Simulation summary

optB86b-vdW predicts that 6H-barium ruthenium trioxide has an average DOS within approximately ±0.4 eV of the Fermi level of 0.671 states/eV per atom.

OFR2 gives Pd3Nb6S16Br2 in Cm (close pair) (remark: doubtful: it includes the strain energy of another functional's geometry) a defect pairing energy (negative when pairing is favourable) of -0.206 eV.

r²SCAN+rVV10 gives Co replacing B (Co_{B}) in Tl3BS3 in P2_1/m (1 in 4) a computed largest eigenvalue gap in the neighborhood of the Fermi level of 0.662 eV and a computed E_LUMO − E_HOMO of 0.662 eV.

r2SCAN meta-GGA gives ordered Sr0.5Ca0.5Si2(100) surface in I-4m2 (4.3 Å film) an average DOS within approximately ±0.2 eV of the Fermi level of 0.573 states/eV per atom.

r²SCAN+D3(BJ) predicts that Sb replacing Pt (Sb_{Pt}) in TiPtTe4 in P-3m1 (1 in 4) has an average DOS within approximately ±0.4 eV of the Fermi level of 0.463 states/eV per atom.

DFT (PBEsol) predicts that MnNiSn(110) surface in F-43m (10.2 Å film) has an electron work function of 4.4 eV.

r2SCAN meta-GGA predicts that Si replacing Ge (Si_{Ge}) in CoAlGe in P4/nmm (1 in 8) has a cell length a of 3.911 Å, a c of 5.474 Å, an average bond length at the dopant site (10 nearest neighbors) of 2.581 Å and an atomic volume change ΔΩ/Ω_0 of -0.770 %.

DFT (PBEsol) gives Sr2Au4CuSi3 in P-4m2 (remark: doubtful: it relaxed to a cell whose proportions differ from the given one's by over 8%) an average DOS within approximately ±0.4 eV of the Fermi level of 0.351 states/eV per atom.

HSEsol predicts that cotunnite-type manganous fluoride in Pnma (remark: not the ground state) has a computed E_gap of 4.3 eV. As measured, MnF2 (rutile, P42/mnm) has a band gap of 9.0 eV.

HSE12 gives P replacing Sb (P_{Sb}) in a sheet of GeSbTe3 (1 in 8) an average DOS within approximately ±0.4 eV of the Fermi level of 0.376 states/eV per atom.

DFT (PBEsol) gives Sc3Ir2Co(10-10) surface in P-3m1 (11.6 Å film) a ⟨d_NN⟩ of 2.622 Å, a slab thickness d between the centres of the outermost atoms of 10.31 Å and a minimum distance between any two atoms of 2.352 Å.

r²SCAN+D3(BJ) gives NbV2S6 in Cm an average nearest-neighbor distance around Nb (CN = 6) of 2.446 Å and an average nearest-neighbor distance around V (CN = 6) of 2.376 Å.